With r2SCAN meta-GGA, we obtain for La3CoWO6S3 (P63/m) a static dielectric constant ε0 of 23.0.